Simulation summary

formula  system  theory  remark  minimum principal static relative permittivity  median eigenvalue of the static permittivity tensor ε<sub>s</sub>  highest principal value of the static permittivity tensor
(Sr, Zr) co-substituted perovskite BaTiO<sub>3</sub> (2 Sr on Ba sites and 2 Zr on Ti sites per 8 formula units)  one quasi-random cell, stress-free, space group Cm, pseudocubic axes a ≤ b ≤ c, single domain at 0 K and fixed strain  DFT (PBEsol)  the same calculation in r2SCAN+rVV10 missed its lab check; the cell is polar, so this may be a frozen ferroelectric's response  30.2  60.6  60.7
(110) superlattice composed of the perovskites BaTiO<sub>3</sub> and BaZrO<sub>3</sub>  2 and 2 cation planes in turn, stress-free, space group Pma2, pseudocubic axes a ≤ b, single domain at 0 K and fixed strain  DFT (PBEsol)  the same calculation in r2SCAN+rVV10 missed its lab check; the cell is polar, so this may be a frozen ferroelectric's response  32.8  89.8  108
perovskite KNbO3  (110) film at 0% biaxial strain, space group R3m, pseudocubic axes a ≤ b, single domain at 0 K and fixed strain  DFT-LDA  the same calculation in r2SCAN+rVV10 missed its lab check; the cell is polar, so this may be a frozen ferroelectric's response; one mode may be slightly unstable  48.9  86.2  86.8
perovskite (BaTiO<sub>3</sub>)_8 cell with 1 H inserted interstitially and Al occupying 1 of the Ti positions  lowest arrangement found, stress-free, space group P1, pseudocubic axes a ≤ b ≤ c, single domain at 0 K and fixed strain  DFT (PBEsol)  the same calculation in r2SCAN+rVV10 missed its lab check; the cell is polar, so this may be a frozen ferroelectric's response  34.3  56.4  213
Ruddlesden-Popper Sr5Ti4O13 with 1 Hf for Ti in 2 formula units  stress-free, space group C2, the ideal Ruddlesden-Popper cell's axes a ≤ b, single domain at 0 K and fixed strain  r²SCAN+rVV10 with PBEsol's Born charges and ε∞  this method missed its lab check; a very soft mode makes the permittivity uncertain along one axis; functionals disagree on whether it's polar  53.8  459  510
perovskite BaZrO<sub>3</sub> with 2 La substituting for Ba and 1 Ba vacancy per 8 formula units  lowest arrangement found, stress-free, space group Pm, pseudocubic axes a ≤ b ≤ c, single domain at 0 K and fixed strain  r²SCAN+rVV10 with PBEsol's Born charges and ε∞  this method missed its lab check; a very soft mode makes the permittivity uncertain along one axis; the cell is polar, so this may be a frozen ferroelectric's response  34.7  35.7  63.1
MgO in the rock-salt structure with Be occupying 6 of the 16 Mg sites in the cell  one quasi-random cell, stress-free, space group P1, pseudocubic axes a ≤ b ≤ c, single domain at 0 K and fixed strain  r²SCAN+rVV10 with PBEsol's Born charges and ε∞  this method missed its lab check; the rock-salt cell is probably only metastable; the rock-salt cell is far from its ideal form; r2SCAN+rVV10 misses the rise in permittivity seen in real (Be,Mg)O films  6.38  8.28  15.6
(Nd, Al) co-substituted perovskite SrTiO<sub>3</sub> (1 Nd on Sr sites and 1 Al on Ti sites per 8 formula units)  one quasi-random cell, stress-free, space group P1, pseudocubic axes a ≤ b ≤ c, single domain at 0 K and fixed strain  r²SCAN+rVV10 with PBEsol's Born charges and ε∞  this method missed its lab check; the cell is polar, so this may be a frozen ferroelectric's response; omits the quantum motion that keeps real SrTiO3 non-polar  137  206  225
perovskite BaZrO3 with 1 Zn for Zr and 1 O vacancy in 8 formula units  lowest arrangement found, stress-free, space group Cm, pseudocubic axes a ≤ b ≤ c, single domain at 0 K and fixed strain  DFT (PBEsol)  the same calculation in r2SCAN+rVV10 missed its lab check; the cell is polar, so this may be a frozen ferroelectric's response  40.0  45.8  49.8
(Bi, Sc) co-substituted perovskite SrTiO<sub>3</sub> (1 Bi on Sr sites and 1 Sc on Ti sites per 8 formula units)  one quasi-random cell, stress-free, space group R3, pseudocubic axes a ≤ b ≤ c, single domain at 0 K and fixed strain  DFT (PBEsol)  the same calculation in r2SCAN+rVV10 missed its lab check; the cell is polar, so this may be a frozen ferroelectric's response; omits the quantum motion that keeps real SrTiO3 non-polar  44.5  75.9  75.9